compound, system, method, remark, energy of the +1/0 transition level relative to the valence-band edge of In0.5Ga0.5As [eV]
Ga_As near the Al2O3/In0.5Ga0.5As(001) heterointerface on the cation-terminated face, "In0.5Ga0.5As side of interface 2 between the lower cation-terminated In0.5Ga0.5As(001) surface and Al2O3, depth 7.9 Å, site bonded to 2 Ga and 2 In", TASK, one site in one model; one charge is only metastable; the same calculation in HSE06 missed its lab check, -0.25